Crystal & System & Theory & Remark & Result \\
\hline
amorphous indium gallium zinc oxide with an atomic ratio of In:Ga:Zn = 10:1:1 & Zn atom (neighbours O at 1.91, 2.02 and 2.03 Å; H at 1.54 Å; nearest metal Ga at 3.04 Å; 1.54 Å from the defect) at an O vacancy with one H 3.3 Å away (charge -1; as H on metal; the missing O was bonded to 2 Ga and 1 Zn; the metals nearest to the vacant site are Ga at 1.6 Å, In at 2.0 Å, Ga at 2.2 Å, Zn at 3.3 Å and In at 3.7 Å) & HSE06 on r2SCAN geometries & such values missed their lab check; a learned potential made the glass; it may ionize in a larger cell; metals trap two of the electrons, and in HSE06 such forms are almost never as stable as charge +1; includes a lasting rearrangement of the glass & quadrupole coupling C_Q of ⁶⁷Zn 29.5 MHz; field-gradient asymmetry η 0.54 \\
the aqueous cleavage of the Si-N bond of SiF3-NHBH2 (a cluster model of SiBN) by OH⁻ & 3 further explicit waters, etchant at 1 mol/L, associative path & LC-ωPBE-D3(BJ)/SMD//B3LYP-D4 & this method missed its lab check & Gibbs energy of the reactant complex relative to the separated reactants (25 °C) 34.3 kJ/mol; Gibbs energy of the first transition state relative to the separated reactants (Si-O forms and H transfer, 25 °C) 43.3 kJ/mol; Gibbs energy of the intermediate relative to the separated reactants (adduct, 25 °C) -70.8 kJ/mol; Gibbs energy of the second transition state relative to the separated reactants (Si-N breaks and 2 H transfers, 25 °C) 22.8 kJ/mol; Gibbs energy of the product complex relative to the separated reactants (25 °C) -117.4 kJ/mol \\
antiferrodistortive O3SrTi & point defect Zn_Ti, charge -1, spin 1/2, about C1 symmetry, nucleus: Ti with 6 O at 1.86 to 2.04 Å, 1.96 Å from the atom with the most spin & PBEsol on HSE06 geometries & this charge is never the stable one; some of the distortion may be the host's own & isotropic ⁴⁷Ti hyperfine coupling a 3.00 MHz; axial ⁴⁷Ti hyperfine coupling b (A∥ = a + 2b) 0.15 MHz; quadrupole coupling eQVzz/h of ⁴⁷Ti 22.0 MHz; net spin on the atom (in its Voronoi cell) -0.021 electrons \\
the aqueous cleavage of the Hf-O bond of Hf(OH)3-OAl(OH)2(H2O) (a cluster model of doped or mixed HfO2) by HCl & 3 further explicit waters, etchant at 1 mol/L, its parts already together, an alternative to the lowest path found, a path on which the metal first binds the new group & ωB97M-V/SMD//B3LYP-D4 & this method missed its lab check; the metal has fewer neighbors than in many solids, so may react far more easily than its film; the metal may hold too few waters; ωB97M-V's barriers on metals are below measured ones; forms with a further bridge, which can be much lower, were left out & Gibbs energy barrier at 25 °C (largest rise from the reactants or any minimum reached first) 56.5 kJ/mol \\
4H-CSi & Si antisite on the C site neighboring vanadium replacing Si, 4H polytype, charge -1, spin 1, on the quasi-cubic site of C and the quasi-cubic site of Si, about C3v symmetry, nucleus: C with 4 Si at 1.87 to 1.89 Å, 3.99 Å from the atom with the most spin, mean of 6 alike & DD-PBE0 on HSE06 geometries & - & isotropic ¹³C hyperfine coupling a 4.73 MHz; axial ¹³C hyperfine coupling b (A∥ = a + 2b) 0.52 MHz; net spin on the atom (in its Voronoi cell) 0.008 electrons \\
amorphous InGaZnO4 quenched at 3 K/ps & O atom (bonded to 1 In, 1 Ga and 1 Zn at 1.81 to 2.03 Å), defect-free, quenched sample 6 & HSE06 on r2SCAN geometries & such values missed their lab check; a learned potential made the glass & quadrupole coupling C_Q of ¹⁷O 5.14 MHz \\
the gas-phase protolysis MoO2Br2 + PH3 → MoO2(PH2)Br + HBr & - & transition-state theory with Eckart tunneling on PBE0-D3(BJ)//ωB97X-D3(BJ) & the same calculation in ωB97M-V missed its lab check on rates & log10 of the rate constant in cm³ molecule⁻¹ s⁻¹ (100 °C, high-pressure limit) -27.9; log10 of the rate constant in cm³ molecule⁻¹ s⁻¹ (200 °C, high-pressure limit) -24.7; log10 of the rate constant in cm³ molecule⁻¹ s⁻¹ (300 °C, high-pressure limit) -22.7; log10 of the rate constant in cm³ molecule⁻¹ s⁻¹ (400 °C, high-pressure limit) -21.2 \\
short-circuited metal-insulator-metal stack (metal: Pt(111), insulator: wurtzite Al0.67Sc0.33N(0001)) & 8 cation planes thick, ordered alloy with zigzag chains of the rarer cation, fcc Pt strained to fit the film, abrupt single-domain model, with Ta in place of the metal of the electrode's first plane at its top interface, polarized away from the top interface & r2SCAN+rVV10 & not checked against measurements; an electrode reconstructed & shift of the top interface's electron barrier from the unmodified interface's -1.07 eV \\